Calculated properties

PET-OMAD-S (machine-learned potential) gives ZrGe2 (P6/mmm) a total-energy difference E − E_P6222 of 427.8 meV atom⁻¹.